Simulation summary

With LDA, we obtain for Mg$_2$TiGeO$_6$ in R3, #146 a conduction-band effective mass of 1.27 m₀.